Calculated properties

[SevenNet-l3i5 (machine-learned potential)] ZrTiCu (#123): compression modulus = 118 GPa